Relaxed structures from a DFT study of an N dangling bond (backed by three Ga) near the interface of SiO2 on the polar faces of GaN

They can include metastable forms and reference structures, such as a clean host or a free molecule. Learned potentials proposed many of the starting structures, and made any amorphous part.

A reaction's end (Ga79H6N75O73Si33), relaxed in r2SCAN:
266
Lattice="11.4786 0 0 -0.4415 11.4701 0 0.483 -0.349 25.1699" pbc="T T T"
N 2.288 8.864 0.433
N 8.449 7.237 0.506
N 4.57 11.12 0.617
N 9.373 4.194 0.69
N 3.211 5.754 0.729
N 0.104 6.496 0.713
N 5.397 8.018 0.699
N 1.881 0.484 0.847
N 6.244 4.889 0.755
N 10.689 9.591 0.818
N 7.686 10.402 0.79
N 10.31 1.219 0.907
N 7.184 1.946 0.915
N 1.006 3.488 0.857
N 4.107 2.741 0.973
Ga 4.058 9.348 1.244
Ga 8.005 5.441 1.265
Ga 1.865 7.073 1.271
Ga 10.244 7.754 1.256
Ga 7.18 8.579 1.326
Ga 1.015 10.112 1.324
Ga 6.749 0.215 1.393
Ga 3.705 0.913 1.373
Ga 8.901 2.434 1.426
Ga 11.104 4.749 1.364
Ga 4.995 6.198 1.383
Ga 0.554 1.728 1.517
Ga 5.916 3.158 1.525
Ga 2.762 4.011 1.451
Ga 9.433 10.925 1.489
N 10.242 7.792 3.241
N 4.075 9.328 3.228
N 3.669 0.902 3.341
N 11.138 4.739 3.321
N 8.052 5.51 3.256
N 4.977 6.271 3.321
N 1.886 7.06 3.252
N 7.182 8.555 3.27
N 1.009 10.085 3.281
N 6.735 0.113 3.362
N 0.578 1.689 3.43
N 8.961 2.454 3.408
N 2.754 3.992 3.38
N 9.4 10.86 3.406
N 5.845 3.215 3.462
Ga 0.108 6.535 3.907
Ga 8.497 7.272 3.933
Ga 5.405 8.062 3.925
Ga 2.332 8.826 3.937
Ga 10.727 9.556 3.946
Ga 1.903 0.39 3.975
Ga 10.277 1.187 4.031
Ga 7.183 1.916 3.982
Ga 4.076 2.697 4.014
Ga 0.988 3.49 4.004
Ga 9.367 4.25 3.967
Ga 6.306 5.007 3.985
Ga 3.207 5.784 3.954
Ga 7.621 10.329 3.981
Ga 4.534 11.089 3.973
N 1.887 0.387 5.927
N 7.166 1.92 5.938
N 0.988 3.47 5.935
N 9.364 4.256 5.921
N 6.298 5.013 5.936
N 3.22 5.771 5.9
N 0.118 6.53 5.88
N 8.497 7.286 5.898
N 5.419 8.059 5.897
N 2.341 8.835 5.897
N 10.739 9.565 5.899
N 7.63 10.328 5.934
N 4.534 11.095 5.935
N 10.281 1.166 5.978
N 4.065 2.699 5.965
Ga 8.928 2.458 6.533
Ga 11.138 4.739 6.536
Ga 1.898 7.044 6.509
Ga 10.261 7.798 6.537
Ga 6.749 0.139 6.567
Ga 3.643 0.899 6.565
Ga 0.586 1.679 6.572
Ga 5.854 3.22 6.551
Ga 2.742 4.001 6.563
Ga 8.047 5.517 6.595
Ga 4.977 6.279 6.575
Ga 7.181 8.553 6.575
Ga 4.104 9.316 6.578
Ga 1.006 10.086 6.579
Ga 9.408 10.825 6.553
N 1.924 7.047 8.437
N 6.759 0.138 8.529
N 3.638 0.901 8.517
N 0.602 1.669 8.53
N 8.916 2.454 8.466
N 5.84 3.228 8.504
N 2.713 4.012 8.504
N 11.136 4.716 8.481
N 4.983 6.274 8.541
N 10.257 7.799 8.492
N 7.192 8.557 8.541
N 9.43 10.81 8.503
N 8.029 5.511 8.561
N 4.122 9.314 8.553
N 1.011 10.092 8.557
Ga 10.262 1.175 9.019
Ga 0.154 6.522 9.003
Ga 7.16 1.948 9.133
Ga 4.047 2.73 9.067
Ga 9.367 4.219 9.131
Ga 2.33 8.795 9.148
Ga 4.542 11.131 9.131
Ga 1.902 0.397 9.233
Ga 0.972 3.461 9.19
Ga 6.26 4.983 9.239
Ga 3.209 5.774 9.183
Ga 8.508 7.284 9.203
Ga 5.456 8.027 9.211
Ga 10.742 9.543 9.211
Ga 7.668 10.341 9.171
N 10.229 1.183 10.898
N 0.222 6.522 10.869
N 3.984 2.759 10.953
N 7.123 1.954 11.085
N 9.353 4.204 11.072
N 3.223 5.765 11.107
N 2.369 8.797 11.097
N 7.737 10.365 11.121
N 4.532 11.149 11.117
N 0.898 3.429 11.215
N 8.507 7.268 11.182
N 5.482 8.05 11.235
N 1.925 0.405 11.292
N 6.214 4.953 11.253
N 10.788 9.486 11.253
Ga 4.125 9.339 11.487
Ga 11.103 4.841 11.604
Ga 6.797 0.159 11.706
Ga 3.745 1.046 11.743
Ga 0.431 1.573 11.707
Ga 8.918 2.415 11.671
Ga 5.718 3.118 11.727
Ga 10.347 7.594 11.673
Ga 9.535 10.906 11.681
Ga 2.716 3.998 11.798
Ga 8.014 5.447 11.771
Ga 1.89 6.998 11.792
Ga 7.27 8.616 11.891
Ga 1.092 10.033 11.922
Ga 4.914 6.263 11.958
O 10.634 6.034 13.059
O 10.962 0.324 13.19
O 4.883 2.038 13.211
H 2.728 3.936 13.323
H 1.675 6.931 13.3
O 8.94 1.99 13.437
O 6.654 -0.158 13.45
O 8.181 5.303 13.563
O 7.412 8.937 13.686
O 1.47 9.768 13.669
O 4.821 6.352 13.787
Si 9.605 5.574 14.243
Si 9.828 0.927 14.257
Si 7.082 10.357 14.406
Si 4.964 2.419 14.813
O 8.506 11.119 14.758
O 6.068 3.629 14.873
O 3.196 8.08 14.882
Si 2.399 9.487 14.939
O 10.132 4.245 14.971
O 3.549 10.646 14.963
Si 3.951 6.668 15.111
O 3.516 2.913 15.336
O 2.826 5.491 15.32
O 9.632 6.826 15.272
O 10.59 1.677 15.471
O 0.983 3.509 15.675
O 6.111 10.236 15.714
O 5.435 1.197 15.751
Si 10.897 3.204 15.936
Si 2.497 4.026 15.923
O 7.383 5.832 16.034
Si 4.746 11.075 15.977
Si 6.787 4.305 16.162
O 1.552 9.526 16.303
Si 8.53 6.94 16.435
O 4.803 6.785 16.529
O 8.194 8.519 16.649
O 7.91 3.283 16.706
O 10.516 9.861 16.861
O 5.632 4.438 17.299
O 10.359 3.345 17.477
O 2.626 4.113 17.51
Si 0.511 9.573 17.508
Si 9.03 9.643 17.481
O 4.246 10.783 17.488
O 8.125 10.972 17.68
Si 5.284 5.934 17.847
O 9.13 6.471 17.864
Si 8.828 3.198 18.049
O 0.533 8.159 18.32
O 0.944 10.779 18.521
O 6.615 6.431 18.681
O 8.578 1.816 18.834
Si 2.763 4.865 18.913
O 4.074 5.823 18.908
Si 4.887 -0.196 19.016
Si 8.021 0.31 18.991
O 9.369 9.179 19.004
O 8.365 4.362 19.09
Si 8.148 5.971 19.058
O 6.43 0.257 19.152
O 1.475 5.796 19.212
O 3.998 1.142 19.26
Si 1.005 7.291 19.609
O 2.931 3.651 19.947
Si 1.21 -0.146 20.044
O 4.037 10.035 20.009
O 1.643 1.401 20.247
Si 3.127 2.088 20.258
O 2.274 8.042 20.271
Si 9.446 10.092 20.347
O 8.163 11.074 20.342
O 8.61 6.622 20.456
O 10.709 11.09 20.453
O 11.245 7.114 20.659
Si 2.881 9.378 20.954
O 1.697 10.476 21.058
Si 9.784 7.355 21.298
O 9.511 8.947 21.47
O 3.945 2.158 21.646
O 5.323 -0.013 22.332
O 3.258 8.948 22.491
Si 4.835 1.456 22.769
O 9.671 6.753 22.825
O 6.118 2.183 23.443
H 7.883 0.666 23.539
O 11.06 4.578 23.534
O 1.114 7.652 23.5
O 5.78 8.97 23.455
O 7.733 -0.295 23.64
O 9.764 2.226 23.572
O 4.911 4.386 23.589
O 8.352 4.409 23.62
O 2.332 5.05 23.561
O 1.146 1.218 23.715
O 6.99 6.586 23.651
O 4.308 6.877 23.775
Si 2.272 8.711 23.787
O 8.351 8.66 23.782
Ga 5.408 10.659 23.847
O 9.87 10.748 23.761
O 3.723 1.028 23.946
Ga 0.758 5.893 23.926
Si 8.538 7.063 23.938
O 1.63 10.216 23.869
Si 9.777 3.767 24.042
Ga 6.621 3.917 24.005
Ga 10.89 0.956 24.129
Si 3.784 5.361 24.107
Si 5.742 7.547 24.104
Si 8.476 10.166 24.232
Si 2.319 0.294 24.262
H 1.505 3.086 25.003
H 11.142 9.345 24.97
H 4.643 2.418 25.128

A reaction's end (Ga79H6N75O73Si33), relaxed in r2SCAN:
266
Lattice="11.4786 0 0 -0.4415 11.4701 0 0.483 -0.349 25.1699" pbc="T T T"
N 2.31 8.851 0.423
N 8.472 7.24 0.52
N 4.579 11.118 0.606
N 9.389 4.204 0.689
N 0.125 6.495 0.725
N 5.406 8.022 0.694
N 1.901 0.49 0.84
N 6.271 4.939 0.792
N 3.226 5.739 0.754
N 10.711 9.594 0.814
N 7.697 10.398 0.81
N 10.309 1.214 0.897
N 7.181 1.978 0.918
N 1.017 3.485 0.862
N 4.121 2.747 0.978
Ga 4.072 9.361 1.239
Ga 8.047 5.46 1.303
Ga 1.882 7.074 1.28
Ga 10.267 7.763 1.261
Ga 7.195 8.594 1.329
Ga 1.034 10.112 1.312
Ga 6.767 0.226 1.356
Ga 3.73 0.909 1.373
Ga 8.909 2.435 1.412
Ga 11.121 4.749 1.374
Ga 4.996 6.228 1.421
Ga 0.552 1.721 1.505
Ga 5.923 3.183 1.526
Ga 2.766 4 1.48
Ga 9.435 10.918 1.479
N 10.255 7.796 3.245
N 4.087 9.331 3.227
N 3.681 0.909 3.341
N 11.149 4.742 3.328
N 8.068 5.516 3.276
N 4.984 6.281 3.344
N 1.899 7.063 3.259
N 7.191 8.555 3.277
N 1.024 10.088 3.273
N 6.745 0.125 3.35
N 0.586 1.69 3.422
N 8.972 2.46 3.402
N 2.761 3.993 3.399
N 9.414 10.861 3.405
N 5.851 3.231 3.462
Ga 0.119 6.539 3.913
Ga 8.51 7.284 3.943
Ga 5.417 8.074 3.938
Ga 2.345 8.833 3.938
Ga 10.74 9.563 3.943
Ga 1.914 0.394 3.97
Ga 10.285 1.188 4.025
Ga 7.191 1.922 3.97
Ga 4.089 2.7 4.021
Ga 0.993 3.486 4.011
Ga 9.38 4.249 3.976
Ga 6.318 5.015 3.999
Ga 3.213 5.788 3.969
Ga 7.629 10.34 3.971
Ga 4.551 11.096 3.966
N 1.895 0.391 5.923
N 7.174 1.927 5.933
N 0.995 3.472 5.94
N 9.373 4.259 5.928
N 6.307 5.019 5.945
N 3.228 5.775 5.911
N 0.128 6.533 5.885
N 8.507 7.292 5.906
N 5.427 8.065 5.906
N 2.35 8.839 5.899
N 10.749 9.569 5.898
N 7.638 10.334 5.93
N 4.543 11.1 5.932
N 10.289 1.17 5.975
N 4.074 2.703 5.97
Ga 8.935 2.46 6.533
Ga 11.147 4.742 6.542
Ga 1.905 7.05 6.515
Ga 10.272 7.803 6.54
Ga 9.415 10.829 6.548
Ga 6.758 0.145 6.562
Ga 3.651 0.902 6.564
Ga 0.593 1.68 6.573
Ga 5.864 3.224 6.554
Ga 2.749 4.003 6.567
Ga 8.057 5.522 6.601
Ga 4.986 6.284 6.582
Ga 7.19 8.561 6.577
Ga 4.112 9.323 6.58
Ga 1.015 10.091 6.579
N 1.929 7.051 8.442
N 6.766 0.143 8.526
N 3.643 0.905 8.517
N 0.608 1.672 8.532
N 8.922 2.457 8.467
N 5.846 3.233 8.507
N 2.719 4.016 8.508
N 11.143 4.721 8.486
N 4.989 6.278 8.546
N 10.264 7.803 8.495
N 7.199 8.561 8.543
N 9.436 10.815 8.5
N 8.035 5.514 8.566
N 4.128 9.319 8.555
N 1.017 10.096 8.558
Ga 10.268 1.178 9.02
Ga 0.16 6.526 9.009
Ga 7.166 1.952 9.133
Ga 4.052 2.733 9.067
Ga 9.373 4.222 9.135
Ga 4.548 11.136 9.128
Ga 1.908 0.4 9.234
Ga 0.978 3.464 9.193
Ga 6.266 4.988 9.242
Ga 3.215 5.777 9.186
Ga 8.514 7.288 9.204
Ga 5.462 8.031 9.213
Ga 2.336 8.8 9.15
Ga 10.747 9.548 9.211
Ga 7.675 10.347 9.169
N 10.234 1.187 10.899
N 0.225 6.525 10.876
N 3.987 2.762 10.953
N 7.126 1.958 11.085
N 9.357 4.206 11.077
N 3.227 5.769 11.11
N 2.374 8.801 11.101
N 7.741 10.369 11.119
N 4.536 11.154 11.113
N 0.902 3.433 11.219
N 8.512 7.27 11.182
N 5.486 8.053 11.236
N 1.929 0.408 11.295
N 6.216 4.958 11.259
N 10.79 9.489 11.251
Ga 4.13 9.344 11.486
Ga 11.106 4.845 11.611
Ga 6.8 0.161 11.702
Ga 3.749 1.049 11.743
Ga 0.435 1.577 11.708
Ga 8.921 2.417 11.673
Ga 5.721 3.121 11.726
Ga 10.35 7.599 11.675
Ga 9.538 10.909 11.681
Ga 2.72 4.002 11.799
Ga 8.017 5.45 11.773
Ga 1.895 7.001 11.795
Ga 7.274 8.619 11.886
Ga 1.093 10.035 11.921
Ga 4.915 6.269 11.964
O 10.631 6.038 13.067
O 10.957 0.322 13.194
O 4.881 2.033 13.208
H 2.738 3.94 13.323
H 1.681 6.929 13.303
O 6.65 -0.167 13.444
O 8.934 1.986 13.438
O 8.175 5.308 13.566
O 7.419 8.932 13.681
O 1.447 9.752 13.67
O 4.802 6.374 13.793
Si 9.599 5.575 14.248
Si 9.821 0.923 14.258
Si 7.079 10.349 14.399
Si 4.955 2.41 14.81
O 8.498 11.116 14.76
O 6.05 3.627 14.876
O 3.157 8.071 14.922
Si 2.376 9.487 14.942
O 3.541 10.634 14.94
O 10.124 4.242 14.971
Si 3.93 6.665 15.122
O 3.503 2.895 15.334
O 2.818 5.476 15.321
O 9.621 6.82 15.286
O 10.576 1.672 15.477
O 5.427 1.184 15.743
O 0.972 3.498 15.674
O 6.1 10.219 15.7
Si 10.884 3.199 15.937
Si 2.486 4.011 15.92
O 7.362 5.831 16.039
Si 4.737 11.06 15.956
Si 6.77 4.303 16.164
O 1.528 9.569 16.305
Si 8.512 6.936 16.442
O 4.782 6.775 16.541
O 7.897 3.284 16.703
O 8.171 8.512 16.657
O 10.482 9.869 16.849
O 5.616 4.428 17.305
O 10.345 3.343 17.478
O 2.615 4.094 17.508
Si 0.475 9.575 17.499
Si 9.003 9.645 17.482
O 4.234 10.759 17.465
O 8.083 10.965 17.674
Si 5.261 5.921 17.856
O 9.106 6.467 17.875
Si 8.812 3.194 18.047
O 0.494 8.139 18.275
O 0.895 10.76 18.541
O 6.589 6.417 18.696
O 8.554 1.811 18.825
Si 2.73 4.856 18.907
O 4.048 5.805 18.915
Si 4.856 -0.203 18.987
Si 7.986 0.309 18.983
O 9.357 9.194 19.006
O 6.392 0.271 19.144
O 8.346 4.353 19.092
Si 8.126 5.962 19.066
O 3.95 1.133 19.201
O 1.437 5.784 19.192
Si 0.968 7.286 19.572
O 2.883 3.64 19.946
O 4.005 10.041 19.993
Si 1.177 -0.168 20.066
Si 3.101 2.073 20.219
O 2.25 8.038 20.205
O 1.628 1.376 20.267
O 8.125 11.075 20.332
Si 9.408 10.099 20.358
O 8.588 6.607 20.467
O 10.677 11.089 20.489
O 11.217 7.137 20.639
Si 2.857 9.351 20.929
O 1.671 10.446 21.065
Si 9.759 7.361 21.297
O 9.454 8.945 21.473
O 3.987 2.14 21.577
O 5.285 -0.076 22.362
O 3.239 8.869 22.444
Si 4.782 1.384 22.718
O 9.668 6.772 22.829
H 6.944 1.568 23.337
O 6.177 2.18 23.3
O 5.696 8.885 23.382
O 11.079 4.612 23.527
O 1.122 7.649 23.511
O 9.831 2.247 23.554
O 8.401 4.402 23.581
O 2.343 4.996 23.587
O 7.715 -0.278 23.701
O 1.125 1.183 23.715
O 4.903 4.241 23.667
O 7 6.505 23.692
O 4.355 6.764 23.759
O 8.271 8.642 23.819
Si 2.293 8.702 23.773
Ga 5.544 10.6 23.833
O 9.868 10.677 23.785
O 3.703 1.119 23.928
Ga 0.788 5.895 23.943
O 1.712 10.226 23.852
Si 9.824 3.768 24.041
Ga 6.675 4.206 24.049
Si 8.554 7.073 23.959
Ga 10.855 0.901 24.107
Si 3.791 5.29 24.144
Si 5.744 7.509 24.107
Si 8.405 10.194 24.211
Si 2.328 0.306 24.26
H 1.519 3.093 25.009
H 11.133 9.352 24.967
H 4.62 2.452 25.135

A reaction's end (Ga79H6N75O73Si33), relaxed in r2SCAN:
266
Lattice="11.4786 0 0 -0.4415 11.4701 0 0.483 -0.349 25.1699" pbc="T T T"
N 2.297 8.859 0.435
N 8.453 7.212 0.51
N 4.588 11.123 0.604
N 9.374 4.192 0.7
N 6.243 4.89 0.745
N 3.216 5.743 0.717
N 0.112 6.49 0.716
N 5.405 8.021 0.687
N 1.882 0.471 0.845
N 1.003 3.478 0.849
N 10.703 9.573 0.825
N 7.715 10.364 0.843
N 10.308 1.198 0.906
N 7.191 1.935 0.898
N 4.104 2.732 0.967
Ga 4.066 9.357 1.218
Ga 8.008 5.442 1.269
Ga 1.874 7.072 1.265
Ga 10.247 7.745 1.255
Ga 7.192 8.558 1.326
Ga 1.023 10.099 1.317
Ga 6.752 0.122 1.387
Ga 3.712 0.892 1.351
Ga 8.97 2.441 1.438
Ga 2.756 4.006 1.438
Ga 11.116 4.749 1.362
Ga 4.992 6.212 1.373
Ga 0.558 1.713 1.501
Ga 5.873 3.195 1.526
Ga 9.448 10.898 1.495
N 1.891 7.054 3.249
N 10.244 7.783 3.244
N 4.084 9.325 3.22
N 6.745 0.127 3.346
N 3.671 0.897 3.331
N 11.139 4.73 3.32
N 8.052 5.502 3.258
N 4.979 6.263 3.313
N 7.183 8.543 3.279
N 1.014 10.077 3.28
N 0.576 1.684 3.421
N 8.945 2.444 3.39
N 5.861 3.198 3.439
N 2.759 3.985 3.37
N 9.411 10.852 3.418
Ga 3.209 5.778 3.949
Ga 0.113 6.529 3.905
Ga 8.5 7.267 3.938
Ga 5.407 8.056 3.923
Ga 2.341 8.823 3.93
Ga 10.736 9.547 3.947
Ga 1.905 0.383 3.966
Ga 10.281 1.177 4.026
Ga 7.184 1.907 4.011
Ga 4.076 2.686 4.003
Ga 0.992 3.481 3.998
Ga 9.368 4.247 3.965
Ga 6.309 5.004 3.982
Ga 7.629 10.321 3.972
Ga 4.537 11.086 3.961
N 1.889 0.383 5.921
N 7.168 1.917 5.948
N 0.991 3.465 5.93
N 9.365 4.247 5.916
N 6.298 5.005 5.93
N 3.223 5.765 5.896
N 0.121 6.524 5.878
N 8.499 7.279 5.902
N 5.42 8.052 5.896
N 2.345 8.831 5.893
N 10.742 9.559 5.901
N 7.63 10.325 5.928
N 4.54 11.092 5.925
N 10.28 1.165 5.973
N 4.071 2.695 5.954
Ga 8.934 2.454 6.541
Ga 11.142 4.734 6.533
Ga 1.901 7.04 6.506
Ga 10.265 7.792 6.538
Ga 9.409 10.82 6.548
Ga 6.75 0.13 6.571
Ga 3.646 0.894 6.558
Ga 0.589 1.674 6.568
Ga 5.852 3.218 6.558
Ga 2.745 3.997 6.558
Ga 8.048 5.511 6.594
Ga 4.978 6.274 6.573
Ga 7.182 8.548 6.572
Ga 4.107 9.313 6.574
Ga 1.01 10.082 6.577
N 1.925 7.043 8.434
N 6.76 0.135 8.529
N 3.639 0.899 8.511
N 0.603 1.666 8.526
N 8.917 2.451 8.469
N 5.84 3.225 8.506
N 2.715 4.008 8.5
N 11.137 4.713 8.477
N 4.985 6.271 8.538
N 10.258 7.795 8.493
N 7.193 8.554 8.538
N 4.123 9.312 8.549
N 9.43 10.808 8.499
N 8.029 5.506 8.559
N 1.012 10.089 8.555
Ga 10.264 1.171 9.02
Ga 0.156 6.519 9.003
Ga 7.16 1.945 9.136
Ga 4.046 2.726 9.068
Ga 9.369 4.218 9.133
Ga 2.331 8.792 9.146
Ga 4.541 11.128 9.13
Ga 1.904 0.394 9.232
Ga 0.973 3.457 9.189
Ga 6.26 4.982 9.242
Ga 3.21 5.77 9.181
Ga 8.508 7.281 9.202
Ga 5.456 8.025 9.21
Ga 10.743 9.54 9.21
Ga 7.67 10.338 9.172
N 10.229 1.181 10.898
N 0.223 6.519 10.868
N 3.983 2.757 10.952
N 7.122 1.953 11.085
N 9.353 4.203 11.072
N 3.223 5.764 11.105
N 2.37 8.796 11.096
N 7.737 10.364 11.121
N 4.532 11.148 11.115
N 0.898 3.428 11.213
N 8.507 7.267 11.18
N 5.482 8.049 11.232
N 1.926 0.404 11.29
N 6.213 4.953 11.255
N 10.788 9.484 11.252
Ga 4.125 9.338 11.488
Ga 11.103 4.841 11.607
Ga 6.797 0.157 11.706
Ga 3.745 1.046 11.745
Ga 0.43 1.571 11.709
Ga 8.918 2.413 11.671
Ga 5.717 3.117 11.729
Ga 10.347 7.592 11.673
Ga 9.535 10.905 11.684
Ga 2.716 3.997 11.798
Ga 8.014 5.447 11.772
Ga 1.891 6.997 11.791
Ga 7.269 8.615 11.893
Ga 1.093 10.032 11.922
Ga 4.911 6.264 11.961
O 10.63 6.04 13.058
O 10.961 0.326 13.191
O 4.881 2.042 13.21
H 2.729 3.937 13.322
H 1.677 6.932 13.299
O 6.649 -0.161 13.449
O 8.937 1.99 13.436
O 8.179 5.307 13.563
O 7.406 8.937 13.687
O 1.47 9.772 13.668
O 4.805 6.37 13.788
Si 9.602 5.579 14.244
Si 9.825 0.928 14.258
Si 7.076 10.356 14.408
Si 4.962 2.425 14.813
O 8.502 11.119 14.754
O 6.062 3.638 14.87
O 3.174 8.082 14.903
Si 2.392 9.498 14.946
O 10.135 4.247 14.964
O 3.551 10.649 14.96
Si 3.938 6.673 15.119
O 3.513 2.913 15.336
O 2.822 5.489 15.323
O 9.628 6.83 15.274
O 10.585 1.68 15.471
O 5.438 1.202 15.747
O 0.982 3.507 15.678
O 6.106 10.239 15.716
Si 10.894 3.207 15.935
Si 2.494 4.025 15.93
O 7.377 5.841 16.032
Si 4.742 11.082 15.98
Si 6.782 4.314 16.161
O 1.544 9.565 16.308
Si 8.525 6.947 16.438
O 4.794 6.788 16.533
O 7.906 3.292 16.702
O 8.191 8.525 16.654
O 10.505 9.875 16.855
O 5.625 4.442 17.298
O 10.354 3.355 17.474
O 2.623 4.11 17.517
Si 0.498 9.593 17.511
Si 9.025 9.653 17.487
O 4.233 10.803 17.489
O 8.112 10.976 17.678
Si 5.274 5.936 17.851
O 9.123 6.473 17.865
Si 8.823 3.204 18.047
O 0.522 8.167 18.303
O 0.916 10.795 18.535
O 6.606 6.433 18.682
O 8.579 1.821 18.827
Si 2.749 4.867 18.919
O 4.065 5.822 18.911
Si 4.878 -0.177 19.02
Si 8.012 0.318 18.99
O 9.377 9.196 19.009
O 6.421 0.278 19.141
O 8.358 4.365 19.089
Si 8.14 5.974 19.059
O 1.46 5.803 19.203
O 3.989 1.158 19.276
Si 0.993 7.301 19.595
O 2.91 3.66 19.961
O 4.03 10.048 20.005
Si 1.197 -0.137 20.064
O 2.27 8.049 20.242
O 1.645 1.405 20.283
Si 3.127 2.1 20.286
O 8.149 11.079 20.337
Si 9.433 10.105 20.359
O 8.602 6.625 20.455
O 10.697 11.102 20.484
O 11.235 7.136 20.652
Si 2.874 9.379 20.941
O 1.686 10.47 21.059
Si 9.772 7.366 21.298
O 9.481 8.952 21.478
O 3.962 2.189 21.665
O 5.348 0.034 22.331
O 3.25 8.933 22.466
Si 4.833 1.474 22.803
O 9.662 6.753 22.821
O 5.733 8.959 23.405
O 4.918 4.468 23.506
O 11.061 4.59 23.539
O 1.124 7.648 23.503
O 6.049 2.235 23.57
O 9.776 2.229 23.615
O 8.362 4.415 23.629
O 2.325 5.041 23.56
O 1.118 1.19 23.726
O 6.974 6.562 23.653
O 7.787 -0.246 23.8
O 4.275 6.909 23.798
O 8.322 8.636 23.829
Si 2.291 8.703 23.775
Ga 5.6 10.698 23.779
O 9.911 10.653 23.823
O 3.697 1.035 23.947
Ga 0.76 5.9 23.924
Si 8.529 7.05 23.939
O 1.64 10.201 23.87
Si 9.79 3.768 24.044
Ga 6.603 4.003 23.965
Ga 10.854 0.894 24.102
Si 3.774 5.382 24.089
Si 5.734 7.558 24.085
Si 8.444 10.171 24.241
Si 2.309 0.281 24.254
H 7.644 1.554 25.041
H 1.497 3.076 24.995
H 11.131 9.344 24.978
H 4.666 2.408 25.121
